1. amorphous MoO3 with 4.1 OH per nm² (a model of molybdenum's native oxide), reaction C3H9Si* + H2O → C3H10OSi + H* at a full inhibitor layer of (dimethylamino)trimethylsilane (bound by SiMe3(NMe2) + H* → SiC3H9* + C2H7N; 2.7 per nm²), 1.46 nm² cell: r2SCAN+rVV10 (remark: this method missed its lab check on layers' densities and losses; one patch of a glass that a learned potential made) ΔE$_{r}$ for forming the adsorbed products from the non-interacting reactants -0.35 eV, net reaction energy with reactants and products at infinite separation 0.40 eV, E$_{des}$ of the gaseous product 0.75 eV
2. layered hexagonal phase of GaN containing zinc at 12.5% and titanium at 12.5% of the cation sites, constrained to stay flat, zero pressure, one Ga$_{36}$Zn$_{6}$Ti$_{6}$N$_{48}$ SQS: DFT-r2SCAN (remark: not checked against measurements) a-axis lattice constant 3.332 Å, unit-cell edge c 4.684 Å
3. the reaction Ti(N(CH3)2)2(NH)Cl* → Ti(N(CH3)2)2Cl* + NH* on N/Ti-terminated TiN(100): harmonic transition-state theory on RPBE//rev-vdW-DF2 log10 of the forward rate coefficient in s⁻¹ at 200 °C -13.5, log10 of the forward rate coefficient in s⁻¹ at 300 °C -8.7, log10 of the forward rate coefficient in s⁻¹ at 400 °C -5.4, log10 of the backward rate constant in site⁻¹ s⁻¹ at 300 °C and unit coverages 4.6
4. the gas-phase reaction Zr(MeCp)(OtBu)3 → Zr(MeCp)(OH)(OtBu)2 + Me2C=CH2: ωB97M-V//PBE0-D3(BJ) (remark: not checked against measurements) enthalpy of activation at 298 K (one step) 248.8 kJ/mol, one-step Gibbs energy of the transition state relative to the reactants at 298 K and 1 bar 250 kJ/mol, one-step Gibbs energy of the transition state relative to the reactants at 500 K and 1 bar 251 kJ/mol, one-step Gibbs energy of the transition state relative to the reactants at 700 K and 1 bar 252 kJ/mol
5. a free-standing (111) film of 4 cation layers cut from polar orthorhombic (Pca21) Hf0.5Zr0.5O2, polar axis c, Hf and Zr in alternate planes, with 1 × (OH⁻ added on the positive face and H⁺ added on the negative face) per 45 Å² cell: LDA on r2SCAN+rVV10 geometries (remark: not checked against measurements) specific surface energy (mean of both faces, relative to the crystal and free H2O at 0 K) 1.1 J m⁻², energy with respect to the bulk monoclinic (P21/c) phase and isolated H$_{2}$O at 0 K 444.9 meV per cation, E(parent bulk) − E(monoclinic P21/c bulk) 43.3 meV per cation, total-energy change per pair of compensating surface charges, relative to the bare film, with H$_{2}$O consumed (negative if favored) -2.429 eV
6. Ge(100)-(2×1), with one OH and one H on each dimer, and every OH on the same side of the row, band of the bend of GeH bonded to three Ge (2 modes per cell) at the reacting site before the step O-H* + MoO2Cl2 → O-MoO2Cl* + HCl, 1.3 nm² cell: r2SCAN+rVV10 minimum harmonic wavenumber among the band's modes 529 cm^-1, harmonic frequency ω of the band's highest-frequency mode 552 cm^-1
7. clean Ru(0001) surface, tricarbonyl(1,3-cyclohexadiene)ruthenium adsorbed on a full inhibitor layer of ethanol (bound by EtOH → C2H5O* + ½ H2; 5.7 per nm²), 1.57 nm² surface unit cell, gas-phase pressure of 10 Pa: transition-state theory on rev-vdW-DF2//r2SCAN+rVV10 (remark: not checked against measurements; it binds more strongly between the inhibitors; rates may be too high at low temperature; with estimated vibrations) log10 of the equilibrium site occupancy (fraction of sites) by the intact molecule at 250 °C, neglecting reactions -11.1
8. low-density a-InGaZnO$_{4}$ (ρ = 5.24 g/cm³), Ga atom (bonded to 4 O; 3.85 Å from the defect) at an O vacancy holding one H (charge +1; as H on metal; the missing O was bonded to 1 In, 1 Ga and 1 Zn; nearest metals Zn at 1.9 Å, In at 2.2 Å, Zn at 2.7 Å, Ga at 2.9 Å and In at 3.2 Å): HSE06 on r2SCAN geometries (remark: such values missed their lab check; a learned potential made the glass; the sign means little, as η is near 1) ⁷¹Ga QCC (C_Q) 17.8 MHz
9. bare CoSi2(111), ending in a Si-Co-Si trilayer, Si atom (in Cl2Si; bonded to 2 Cl, and to Co of the surface) of reacted SiCl4 (split into Cl2Si (on Co) and 2 × Cl (on Co and Si)), coverage 0.91 per nm²: PBEsol ΔSCF on r2SCAN+rVV10 geometries (remark: not checked against measurements; other products may be lower) XPS chemical shift of Si 2p3/2 vs. Si bonded to 4 Cl in SiCl$_{4}$(g) (adsorbate-free surface work function added) -3.62 eV
10. dissociation of LaI$_{2}$(OH) into LaI(OH) and I in the gas phase: B2GP-PLYP-D3(BJ)//ωB97X-D3(BJ) (remark: not checked against measurements) bond dissociation energy at 0 K 3.96 eV
11. zinc-blende AlAs in F$\bar{4}$3m, germanium substitutional on arsenic (Ge$_{\mathrm{As}}$): DD-RSH-CAM (remark: this method missed its lab check on levels) emission bandwidth at 300 K for electron capture by a center of charge 0 0.34 eV
12. gallium zinc oxide (amorphous, 1 Ga per 2 Zn), Zn atom (neighbours O at 1.88, 1.95, 2.03 and 2.07 Å; H at 1.92 Å; nearest metal Zn at 2.81 Å; 1.92 Å from the defect) at interstitial H (charge 0; as H on metal; nearest metals Zn at 1.7 Å, Zn at 1.9 Å, Zn at 2.9 Å, Zn at 3.0 Å and Ga at 3.1 Å): HSE06 on r2SCAN geometries (remark: a learned potential made the glass; this form is never the stable one in HSE06) s-projected atomic spin population (PAW sphere) -0.008 electrons, p contribution to the atom's net spin in its projector augmented-wave (PAW) sphere 0.002 electrons, l = 2 spin population in the atom's PAW augmentation sphere 0.044 electrons
13. a-SiO$_{2}$ with an OH site density of 4.1 sites/nm², reaction O-H* + Hf(NMe2)4 → O-Hf(NMe2)3* + HNMe2 (Hf(NMe2)4 = tetrakis(dimethylamido)hafnium) at a full inhibitor layer of trimethoxy(propyl)silane (bound by Si(nPr)(OMe)3 + H* → SiC5H13O2* + CH4O; 2.8 per nm²), less one molecule per cell,, 1.45 nm² surface unit cell, gas-phase pressure of 10 Pa: transition-state theory on r2SCAN+rVV10 (remark: not checked against measurements; one patch of a glass that a learned potential made; the slab has a lower form; with estimated vibrations) common logarithm of k$_{des}$ in s⁻¹ for the volatile product at 250 °C 9.3, base-10 logarithm of the reactive sticking coefficient, 250 °C -1.0
14. Si3Ge (P-4m2) with Bi on 2.08% of the Ge sites (2.5×10²⁰ cm⁻³), ordered alloy, periodic array of neutral dopants, at the undoped r2SCAN lattice, no spin-orbit coupling: TASK on r2SCAN geometries (remark: the same calculation in HSE06 missed its lab check) electron optical mass parallel to c for the rigid-band host at equal carrier concentration 0.321 m₀, free-carrier optical mass for light polarized perpendicular to c (rigid-band host, equal electron concentration) 0.557 m₀
15. sigma-5 (310)[001] symmetric tilt grain boundary in fcc Ir with W impurity, one segregated atom for every 0.94 nm² of boundary: DFT-r2SCAN (remark: this method missed its lab check) segregation energy at the most stable site, relative to a substitutional site in bulk Ir (negative = favorable segregation) -0.32 eV
16. m-ZrO$_{2}$, chlorine substitutional on oxygen (Cl$_{\mathrm{O}}$), lowest formation energy configuration for each q: DD-r2SCAN (remark: not checked against measurements) (0/-) acceptor level above the valence band 5.64 eV, pressure derivative of the (0/-1) level position above the valence-band maximum 17 meV/GPa, linear pressure coefficient of E$_{CBM}$ − ε(0/-1) -15 meV/GPa
17. native oxide of tungsten, modeled as amorphous WO$_{3}$ with 4.1 OH per nm², MoCl5 adsorbed on a full inhibitor layer of (dimethylamino)trimethylsilane (bound by SiMe3(NMe2) + H* → SiC3H9* + C2H7N; 2.7 per nm²), less one molecule per cell,, A = 1.46 nm² per cell: transition-state theory on rev-vdW-DF2//r2SCAN+rVV10 (remark: not checked against measurements; one patch of a glass that a learned potential made; with estimated vibrations) Arrhenius activation energy of molecular desorption at 400 °C 0.61 eV, log10 of the rate coefficient for molecular desorption in s⁻¹ at 250 °C 11.3, log10 of the rate coefficient for molecular desorption in s⁻¹ at 400 °C 12.7
18. bare C54-TiSi2(001), MoCl5 adsorbed on a full inhibitor layer of trimethoxy(propyl)silane (bound by Si(nPr)(OMe)3 → SiC5H13O2* + CH3O*; 1.3 per nm²), less one molecule per cell,, 1.57 nm² cell: transition-state theory on r2SCAN+rVV10 (remark: not checked against measurements; the slab has a lower form; with estimated vibrations) Arrhenius activation energy of molecular desorption at 400 °C 7.92 eV, log10 of the prefactor of molecular desorption in s⁻¹ at 400 °C 19.4, log10 of the rate coefficient for molecular desorption in s⁻¹ at 250 °C -57.0, log10 of the rate coefficient for molecular desorption in s⁻¹ at 400 °C -39.9, log10 of the rate coefficient for molecular desorption in s⁻¹ at 550 °C -29.1
19. amorphous indium gallium zinc oxide with an atomic ratio of In:Ga:Zn = 2:3:1, H atom (neighbours Zn at 1.62 Å (which has 3 O), Ga at 1.87 Å (5 O); nearest O at 2.42 and 2.45 Å) at interstitial H (charge -1; as H on metal; nearest metals Zn at 1.6 Å, Ga at 1.9 Å, Zn at 2.3 Å, Ga at 2.8 Å and Ga at 3.0 Å): DFT-r2SCAN (remark: such values missed their lab check, which had only other elements; a learned potential made the glass; usually not the lowest form at this charge) ²H C_Q 0.051 MHz, electric-field-gradient (EFG) asymmetry η 0.60
20. otherwise clean Si(001)-2×1, reaction PH* → P* + H* (decomposition of an adsorbed fragment; the group's H moves to a surface Si atom that is two bonds from its site) bridging the two atoms of one dimer (Si and Si), 2.36 nm² cell: rev-vdW-DF2//r2SCAN+rVV10 (remark: not checked against measurements; the path was followed in a higher electronic state) reaction energy, E(products) − E(reactants) 0.11 eV
21. monoclinic CuAl in C2/m, no deviation from stoichiometry, 125° between the a and c axes: RPBE + transition-state theory with r2SCAN vibrations (remark: the same calculation in r2SCAN missed its lab check on diffusion in compounds; leaves out a mechanism that could be faster; a lower path may exist) Arrhenius activation energy of the b-axis net-transport diffusion coefficient (not the tracer one) of Cu at 300 °C 1.50 eV, log10 of the mass-transport (non-tracer) diffusion coefficient of Cu along the b axis in cm²/s at 100 °C -21.6, log10 of the mass-transport (non-tracer) diffusion coefficient of Cu along the b axis in cm²/s at 300 °C -14.5, log10 of the mass-transport (non-tracer) diffusion coefficient of Cu along the b axis in cm²/s at 400 °C -12.5
22. monolayer GeSe in the SnS structure, at +2% strain along the armchair axis with the other axis held, in a form with no polar shift, on the polar form's lattice: DFT-r2SCAN (remark: not checked against measurements) energy relative to the polar phase 856.57 meV per 4-atom cell
23. gas-phase reaction [Ca(OEt)2]2 → 2 Ca(OEt)2: CCSD(T)//PBE0-D3(BJ) (remark: not checked against measurements) heat of dissociation at 298 K 252.2 kJ/mol
24. cubic Al$_{3}$Sc in Pm$\bar{3}$m, tantalum substitutional on aluminum (Ta$_{\mathrm{Al}}$): DFT-r2SCAN relaxation volume V$_{rel}$ calculated with a supercell of 216 lattice sites 7.1 Å³, distance from the point-defect atom to the closest aluminum atom 2.82 Å, QTAIM charge of the Ta defect atom -0.73 e
25. magnesium-doped ZrO$_{2}$ in the polar Pca2_1 phase, Mg on 3.12% of cation sites with compensating V_O on 1.56% of O sites, (001) layer biaxially strained by -1%, one Zr$_{31}$MgO$_{63}$ quasirandom cell, no configurational averaging: r2SCAN+rVV10 (remark: not checked against measurements) a-axis lattice constant 5.209 Å, b-axis length 5.008 Å, unit-cell edge c 5.126 Å
26. a free-standing (110) film of 8 cation layers cut from zinc blende (F-43m) GaN, indexed on a 4.5 × 4.5 × 4.5 Å cell, bare: r2SCAN+rVV10 (remark: not checked against measurements) interlayer separation Δz between cation planes 1 and 2 (plane 1 at the surface, two-face average) 1.340 Å, interlayer separation Δz between cation planes 2 and 3 (plane 1 at the surface, two-face average) 1.653 Å, interlayer separation Δz between cation planes 3 and 4 (plane 1 at the surface, two-face average) 1.568 Å, interlayer separation Δz between cation planes 4 and 5 (plane 1 at the surface, two-face average) 1.604 Å
27. Sc–N bond scission in Sc(OH)$_{2}$(H$_{2}$O)-NHSc(OH)$_{2}$(H$_{2}$O), a molecular model of ScN, via acidic hydrolysis with H$_{3}$O⁺ in water, extra explicit H2O: 3, etchant: 1 mol/L, reaction type: hydrolysis: r2SCAN-D4/SMD//B3LYP-D4 (remark: this method missed its lab check; the metal has fewer neighbors than in many solids, so may react far more easily than its film; the metal may hold too few waters; ωB97M-V's barriers on metals are below measured ones; forms with a further bridge, which can be much lower, were left out) largest free energy barrier at 25 °C measured from the reactants or any preceding minimum 51.5 kJ/mol, base-10 logarithm of the per-bond Eyring rate in s⁻¹ at 25 °C and an etchant concentration of 1 mol L⁻¹ 3.8
28. sphalerite-structure AlN:Lu (41.7 at.% of cations), zero pressure, one Al$_{28}$Lu$_{20}$N$_{48}$ SQS: r2SCAN+rVV10 (remark: not checked against measurements) a-axis lattice constant 4.665 Å
29. β-Si$_{3}$N$_{4}$ (0001) facet functionalized with NH$_{2}$ at 6.0/nm² and NH at 6.0/nm², Cl atom (in Cl2H2NZr; bonded to Zr; accepting an H bond from N; Cl-Zr 2.56 Å) of the adsorbed product of the step N-ZrCl3* + NH3 → N-ZrCl2(NH2)* + HCl (earlier: ZrCl4 binds at N-H and loses Cl as HCl), surface concentration Γ = 0.67 nm⁻²: PBEsol ΔSCF on r2SCAN+rVV10 geometries (remark: not checked against measurements; the product may have lower forms) Cl 2p3/2 core-level shift (CLS) from the line of Cl bound to Zr in gas-phase ZrCl$_{4}$ -4.31 eV
30. a-Al$_{2}$O$_{3}$ with an OH site density of 7.2 sites/nm², reaction MeSH → SMe* + H* (by S-H scission; MeSH = methanethiol), 1.11 nm² surface unit cell, gas-phase pressure of 10 Pa: transition-state theory on ωB97M-V//r2SCAN+rVV10 (remark: r2SCAN+rVV10 missed its lab check on sticking probabilities; one patch of a glass that a learned potential made; the slab has a lower form; with estimated vibrations) lg(k/s⁻¹) for the reaction starting from the adsorbed state, 250 °C 4.6
31. solid C8H12GeO8 (SMILES CC(=O)[O][Ge]([O]C(C)=O)([O]C(C)=O)[O]C(C)=O), molecular crystal, sp. gr. P$\bar{4}$21c, Z(primitive) = 2, assumed isotypic with the Si analogue: rev-vdW-DF2 (remark: this method missed its lab check on differences between like compounds; probably too high, as the crystal has no thermal expansion or disorder) entropy of sublimation at 298 K and 1 bar 212 J/(mol K)
32. amorphous In-Ga-Zn oxide (In:Ga:Zn = 1:3:6), Zn atom (neighbours O at 1.88, 1.89, 1.92 and 2.11 Å; nearest metal Ga at 2.95 Å; 2.75 Å from the defect) at an O vacancy (charge +2; the missing O was bonded to 1 Ga and 3 Zn; nearest metals Zn at 2.0 Å, Zn at 2.5 Å, Zn at 2.7 Å, Ga at 2.8 Å and Ga at 3.1 Å): LAK on r2SCAN geometries (remark: such values missed their lab check; a learned potential made the glass; includes a lasting rearrangement of the glass) ⁶⁷Zn NMR quadrupolar coupling parameter C_Q 24.8 MHz, electric-field-gradient (EFG) asymmetry η 0.59